We ran GGA-PBE on the gold lithium selenide AuLiSe (space group P4/mmm) and found that its volume is 24 Å³/atom.